First-principles data

At the HSE06 on r²SCAN geometries level, an O atom (bonded to 3 Ga; 2.73 Å from the defect) at interstitial H (charge -1; as a hydroxyl; nearest metals Ga at 2.4 Å, Ga at 2.4 Å, Ga at 2.5 Å, In at 2.6 Å and Ga at 2.8 Å) in amorphous In-Ga-Zn oxide (In:Ga:Zn = 1:4:1) (remark: such values missed their lab check; a learned potential made the glass; metals trap two of the electrons, and in HSE06 such forms are almost never as stable as charge +1; includes a lasting rearrangement of the glass) shows a C_Q(¹⁷O) of 4.99 MHz. According to r2SCAN meta-GGA, an O atom (bonded to 1 In and 2 Ga; to 2 In and 1 Ga without the defect; 1.51 Å from the defect) at an O vacancy holding one H (charge -1; as H on metal; the missing O was bonded to 3 Ga; nearest metals Ga at 2.0 Å, Ga at 2.0 Å, Ga at 2.6 Å, In at 3.2 Å and Ga at 3.3 Å) in amorphous In-Ga oxide (In:Ga = 1:2) (remark: such values missed their lab check; a learned potential made the glass; metals trap two of the electrons, and in HSE06 such forms are almost never as stable as charge +1) has a C_Q(¹⁷O) of 4.87 MHz and an asymmetry parameter of the nuclear quadrupole interaction of 0.41. At the HSE06 on r²SCAN geometries level, an O atom (bonded to 4 Zn; 3.69 Å from the defect) at interstitial H (charge -1; as a hydroxyl; nearest metals In at 2.6 Å, Zn at 2.6 Å, In at 2.6 Å, In at 2.9 Å and Zn at 2.9 Å) in In-Zn-O in the amorphous phase (In:Zn at. ratio 1:1) (remark: such values missed their lab check; a learned potential made the glass; metals trap two of the electrons, and in HSE06 such forms are almost never as stable as charge +1; includes a lasting rearrangement of the glass) shows a C_Q(¹⁷O) of -2.97 MHz. According to HSE06 on r²SCAN geometries, an O atom (bonded to 3 In and 1 Zn; 3.38 Å from the defect) at an O vacancy holding one H (charge +1; as H on metal; the missing O was bonded to 4 In; nearest metals In at 2.1 Å, In at 2.1 Å, In at 2.5 Å, In at 2.9 Å and Zn at 3.7 Å) in amorphous indium gallium zinc oxide with an atomic ratio of In:Ga:Zn = 10:1:1 (remark: such values missed their lab check; a learned potential made the glass) has a C_Q(¹⁷O) of -1.74 MHz. According to HSE06 on r²SCAN geometries, an O atom (bonded to 4 In; 3.73 Å from the defect) at an O vacancy holding two H (charge 0; as two H on metals; the missing O was bonded to 1 In and 2 Ga; nearest metals Ga at 2.1 Å, In at 2.1 Å, Ga at 2.4 Å, Ga at 3.2 Å and In at 3.7 Å) in amorphous indium gallium zinc oxide with an atomic ratio of In:Ga:Zn = 3:2:1 (remark: such values missed their lab check; a learned potential made the glass; the sign means little, as η is near 1) has a C_Q(¹⁷O) of 2.94 MHz. At the LAK on r²SCAN geometries level, an O atom (bonded to 3 Ga; 3.24 Å from the defect) at an O vacancy holding two H (charge +2; as one H on metal and a hydroxyl; the missing O was bonded to 3 Ga; nearest metals Ga at 1.8 Å, Ga at 1.8 Å, Ga at 2.3 Å, Ga at 2.9 Å and Ga at 3.3 Å) in amorphous Ga2O3 (remark: such values missed their lab check; a learned potential made the glass) shows a C_Q(¹⁷O) of 6.90 MHz. At the LAK on r²SCAN geometries level, an O atom (bonded to 2 In and 1 Zn; 3.06 Å from the defect) at interstitial H (charge +1; as a hydroxyl; nearest metals Zn at 2.4 Å, In at 2.7 Å, In at 2.7 Å, In at 2.8 Å and Zn at 2.9 Å) in amorphous In-Ga-Zn oxide (In:Ga:Zn = 2:1:2) (remark: such values missed their lab check; a learned potential made the glass) shows a C_Q(¹⁷O) of 3.24 MHz. According to r2SCAN meta-GGA, an O atom (bonded to 4 Zn; 3.41 Å from the defect) at an O vacancy (charge 0; the missing O was bonded to 2 In and 2 Zn; nearest metals Zn at 1.7 Å, In at 2.1 Å, In at 2.1 Å, Zn at 2.7 Å and Zn at 3.3 Å) in amorphous In-Zn oxide (In:Zn = 1:2) (remark: such values missed their lab check; a learned potential made the glass; it may ionize in a larger cell; the sign means little, as η is near 1) has a C_Q(¹⁷O) of -3.20 MHz and an asymmetry parameter of the nuclear quadrupole interaction of 0.90. According to HSE06 on r²SCAN geometries, an O atom (bonded to 3 In; to 4 In without the defect; 3.47 Å from the defect) at interstitial H (charge +1; as a hydroxyl; nearest metals In at 2.6 Å, In at 2.7 Å, In at 3.1 Å, In at 3.3 Å and In at 3.4 Å) in In2O3 in the amorphous state (remark: such values missed their lab check; a learned potential made the glass; includes a lasting rearrangement of the glass) has a C_Q(¹⁷O) of 3.77 MHz. At the r2SCAN meta-GGA level, an O atom (bonded to 3 In; 3.09 Å from the defect) at an O vacancy (charge +2; the missing O was bonded to 1 In and 2 Ga; nearest metals In at 1.9 Å, Ga at 2.5 Å, Ga at 2.6 Å, Ga at 3.0 Å and Ga at 3.3 Å) in amorphous In-Ga-Zn oxide (In:Ga:Zn = 2:3:1) (remark: such values missed their lab check; a learned potential made the glass) shows a C_Q(¹⁷O) of -4.78 MHz and an asymmetry parameter of the nuclear quadrupole interaction of 0.69. According to r²SCAN with semicore states, an O atom (bonded to 1 Ga and 3 Zn at 1.94 to 2.14 Å) in Ga-Zn-O in the amorphous phase (Ga:Zn at. ratio 1:5) (no defects, quench #6) (remark: such values missed their lab check; a learned potential made the glass) has a C_Q(¹⁷O) of 2.18 MHz. According to r²SCAN with semicore states, an O atom (bonded to 2 In and 2 Zn at 2.01 to 2.13 Å) in In-Zn-O in the amorphous phase (In:Zn at. ratio 2:1) (no defects, quench #6) (remark: such values missed their lab check; a learned potential made the glass) has a C_Q(¹⁷O) of -2.26 MHz. At the HSE06 on r²SCAN geometries level, an O atom (bonded to 2 Ga and 1 Zn; 4.00 Å from the defect) at interstitial H (charge +1; as a hydroxyl; nearest metals Ga at 2.4 Å, Zn at 2.7 Å, Ga at 2.8 Å, Zn at 2.8 Å and Ga at 3.4 Å) in Ga-Zn-O in the amorphous phase (Ga:Zn at. ratio 1:1) (remark: such values missed their lab check; a learned potential made the glass) shows a C_Q(¹⁷O) of 5.73 MHz. At the LAK on r²SCAN geometries level, an O atom (bonded to 2 In and 1 Ga at 1.89 to 2.18 Å) in amorphous In-Ga oxide (In:Ga = 2:1) (defect-free, quenched sample 7) (remark: such values missed their lab check; a learned potential made the glass) shows a C_Q(¹⁷O) of 3.16 MHz. At the r2SCAN meta-GGA level, an O atom (bonded to 1 Ga and 3 Zn; 2.75 Å from the defect) at interstitial H (charge -1; as H on metal; nearest metals In at 1.8 Å, Ga at 2.2 Å, Zn at 2.6 Å, Zn at 2.7 Å and Ga at 2.9 Å) in amorphous indium gallium zinc oxide with an atomic ratio of In:Ga:Zn = 5:1:6 (remark: such values missed their lab check; a learned potential made the glass; usually not the lowest form at this charge) shows a C_Q(¹⁷O) of -2.34 MHz and an asymmetry parameter of the nuclear quadrupole interaction of 0.73. According to HSE06 on r²SCAN geometries, an O atom (bonded to 2 In, 1 Ga and 1 Zn; 3.11 Å from the defect) at an O vacancy with one H 2.3 Å away (charge -1; as H on metal; the missing O was bonded to 3 In and 1 Ga; the metals nearest to the vacant site are In at 1.9 Å, In at 1.9 Å, Ga at 2.1 Å, In at 2.6 Å and Ga at 3.6 Å) in amorphous InGaZnO4 (remark: such values missed their lab check; a learned potential made the glass; it may ionize in a larger cell; metals trap two of the electrons, and in HSE06 such forms are almost never as stable as charge +1; the sign means little, as η is near 1) has a C_Q(¹⁷O) of -1.04 MHz. According to r²SCAN with semicore states, an O atom (bonded to 1 Ga and 3 Zn at 1.90 to 2.32 Å) in amorphous indium gallium zinc oxide with an atomic ratio of In:Ga:Zn = 2:1:1 (no defects, quench #8) (remark: such values missed their lab check; a learned potential made the glass) has a C_Q(¹⁷O) of 2.10 MHz. According to LAK on r²SCAN geometries, an O atom (bonded to 3 In and 1 Zn; 2.91 Å from the defect) at interstitial H (charge -1; as a hydroxyl; nearest metals Ga at 2.3 Å, Zn at 2.6 Å, In at 2.7 Å, Ga at 2.8 Å and In at 2.8 Å) in amorphous indium gallium zinc oxide with an atomic ratio of In:Ga:Zn = 3:1:2 (remark: such values missed their lab check; a learned potential made the glass; it may ionize in a larger cell; metals trap two of the electrons, and in HSE06 such forms are almost never as stable as charge +1) has a C_Q(¹⁷O) of -2.92 MHz. At the r²SCAN with semicore states level, an O atom (bonded to 4 In at 2.07 to 2.36 Å) (the higher in coupling of 2 such) in amorphous In-Zn oxide (In:Zn = 5:1) (defect-free, quenched sample 3) (remark: such values missed their lab check; a learned potential made the glass; the sign means little, as η is near 1) shows a C_Q(¹⁷O) of 2.27 MHz. According to r2SCAN meta-GGA, an O atom (bonded to 4 Zn; 2.90 Å from the defect) at interstitial H (charge -1; as H on metal; nearest metals Zn at 1.6 Å, Zn at 1.7 Å, In at 2.9 Å, In at 2.9 Å and Zn at 3.0 Å) in amorphous indium gallium zinc oxide with an atomic ratio of In:Ga:Zn = 1:1:4 (remark: such values missed their lab check; a learned potential made the glass; usually not the lowest form at this charge) has a C_Q(¹⁷O) of 1.98 MHz and an asymmetry parameter of the nuclear quadrupole interaction of 0.78. According to LAK on r²SCAN geometries, an O atom (bonded to 1 In, 1 Ga and 1 Zn; 1.80 Å from the defect) at interstitial H (charge +1; as a hydroxyl; nearest metals Zn at 2.3 Å, In at 2.6 Å, Ga at 2.8 Å, Zn at 2.9 Å and Ga at 2.9 Å) in amorphous indium gallium zinc oxide with an atomic ratio of In:Ga:Zn = 1:3:2 (remark: such values missed their lab check; a learned potential made the glass; includes a lasting rearrangement of the glass) has a C_Q(¹⁷O) of 3.52 MHz. According to LAK on r²SCAN geometries, an O atom (bonded to 1 Ga and 2 Zn; 3.73 Å from the defect) at interstitial H (charge +1; as a hydroxyl; nearest metals Ga at 2.4 Å, Zn at 2.5 Å, Ga at 2.7 Å, Zn at 2.8 Å and In at 2.9 Å) in amorphous In-Ga-Zn oxide (In:Ga:Zn = 1:1:2) (remark: such values missed their lab check; a learned potential made the glass) has a C_Q(¹⁷O) of 4.32 MHz. According to LAK on r²SCAN geometries, an O atom (bonded to 2 In, 1 Ga and 1 Zn; to 2 In and 1 Zn without the defect; 2.85 Å from the defect) at interstitial H (charge +1; as a hydroxyl; nearest metals Zn at 2.4 Å, Zn at 2.5 Å, In at 2.5 Å, Ga at 2.7 Å and In at 2.7 Å) in amorphous indium gallium zinc oxide with an atomic ratio of In:Ga:Zn = 2:1:3 (remark: such values missed their lab check; a learned potential made the glass; includes a lasting rearrangement of the glass) has a C_Q(¹⁷O) of -2.17 MHz. According to r2SCAN meta-GGA, an O atom (neighbours Ga at 1.81 Å (which has 4 O), Ga at 1.81 Å (4 O); 2.63 Å from the defect) at an O vacancy with one H 3.4 Å away (charge +1; as H on metal; the missing O was bonded to 2 Ga and 1 Zn; the metals nearest to the vacant site are Ga at 1.7 Å, Ga at 2.0 Å, Zn at 2.1 Å, Ga at 3.3 Å and Zn at 3.4 Å) in Ga-Zn-O in the amorphous phase (Ga:Zn at. ratio 2:1) (remark: such values missed their lab check; a learned potential made the glass; the sign means little, as η is near 1) has a C_Q(¹⁷O) of -5.00 MHz and an asymmetry parameter of the nuclear quadrupole interaction of 0.93. According to r2SCAN meta-GGA, an O atom (bonded to 2 Ga and 1 Zn; 3.05 Å from the defect) at an O vacancy (charge +2; the missing O was bonded to 2 Ga and 1 Zn; nearest metals Zn at 2.8 Å, Ga at 2.9 Å, Ga at 3.0 Å, Zn at 3.0 Å and Ga at 3.3 Å) in amorphous Ga-Zn oxide (Ga:Zn = 1:2) (remark: such values missed their lab check; a learned potential made the glass; includes a lasting rearrangement of the glass) has a C_Q(¹⁷O) of 5.31 MHz and an asymmetry parameter of the nuclear quadrupole interaction of 0.65. According to LAK on r²SCAN geometries, an O atom (bonded to 2 Ga and 1 Zn at 1.84 to 2.11 Å) in amorphous Ga-Zn oxide (Ga:Zn = 5:1) (defect-free, quenched sample 4) (remark: such values missed their lab check; a learned potential made the glass) has a C_Q(¹⁷O) of 3.55 MHz. At the r²SCAN with semicore states level, an O atom (bonded to 3 In and 1 Ga at 2.00 to 2.31 Å) in amorphous In-Ga-Zn oxide (In:Ga:Zn = 3:1:1) (defect-free, quenched sample 6) (remark: such values missed their lab check; a learned potential made the glass) shows a C_Q(¹⁷O) of 2.83 MHz. According to LAK on r²SCAN geometries, an O atom (bonded to 1 In and 3 Zn; 3.10 Å from the defect) at an O vacancy holding two H (charge +2; as one H on metal and a hydroxyl; the missing O was bonded to 4 Zn; nearest metals Zn at 1.8 Å, Zn at 2.1 Å, Zn at 2.7 Å, Zn at 2.9 Å and Ga at 3.5 Å) in amorphous indium gallium zinc oxide with an atomic ratio of In:Ga:Zn = 1:3:6 (remark: such values missed their lab check; a learned potential made the glass) has a C_Q(¹⁷O) of -1.60 MHz. At the r2SCAN meta-GGA level, an O atom (neighbours Ga at 1.82 Å (which has 4 O), Ga at 1.83 Å (4 O), Ga at 2.08 Å (3 O); 3.13 Å from the defect) at an O vacancy holding one H (charge -1; as H on metal; the missing O was bonded to 4 Ga; nearest metals Ga at 1.4 Å, Ga at 1.8 Å, Ga at 2.3 Å, Ga at 2.5 Å and Ga at 3.3 Å) in amorphous In-Ga oxide (In:Ga = 1:5) (remark: such values missed their lab check; a learned potential made the glass; it may ionize in a larger cell; metals trap two of the electrons, and in HSE06 such forms are almost never as stable as charge +1; the sign means little, as η is near 1) shows a C_Q(¹⁷O) of 5.24 MHz and an asymmetry parameter of the nuclear quadrupole interaction of 0.88. According to r2SCAN meta-GGA, an O atom (bonded to 1 In and 2 Ga; 2.96 Å from the defect) at interstitial H (charge -1; as a hydroxyl; nearest metals In at 2.6 Å, In at 2.6 Å, Ga at 2.7 Å, Ga at 2.8 Å and Ga at 3.0 Å) in amorphous indium gallium zinc oxide with an atomic ratio of In:Ga:Zn = 1:2:1 (remark: such values missed their lab check; a learned potential made the glass; metals trap two of the electrons, and in HSE06 such forms are almost never as stable as charge +1; includes a lasting rearrangement of the glass) has a C_Q(¹⁷O) of 4.32 MHz and an asymmetry parameter of the nuclear quadrupole interaction of 0.59. According to LAK on r²SCAN geometries, an O atom (bonded to 3 In; 2.53 Å from the defect) at an O vacancy holding one H (charge +1; as H on metal; the missing O was bonded to 3 In and 1 Ga; nearest metals In at 2.1 Å, Ga at 2.2 Å, In at 2.2 Å, In at 2.5 Å and In at 3.4 Å) in In-Ga-O in the amorphous phase (In:Ga at. ratio 3:1) (remark: such values missed their lab check; a learned potential made the glass) has a C_Q(¹⁷O) of 5.42 MHz.